Q: What does LDA give for a (100) film of TiFePt2 (about 8 Å thick ({110} on the underlying tetragonal axes)) (remark: doubtful)?
A: The density of states within about 0.2 eV of the Fermi level is 1.012 states/eV per atom, the spin polarisation near the Fermi level is -52.19 % and the largest spin moment on one atom is 2.931 μB.

Q: What does HSE06 give for the (0 1 0) Sr3Pd2Sn3 surface (space group C2/m, monoclinic) (4.7-Å-thick slab) (remark: doubtful)?
A: The density of states within about 0.2 eV of the Fermi level is 0.329 states/eV per atom.

Q: What does PBEsol give for NiIn6Bi2 (space group P-62m, hexagonal) (remark: doubtful)?
A: The density of states within about 0.2 eV of the Fermi level is 0.419 states/eV per atom.

Task: estimate the r²SCAN result for the (010) surface of La3Al2Sn2 (space group Immm) (11.4 Å film).
Answer: density of states within about 0.2 eV of the Fermi level 0.812 states/eV per atom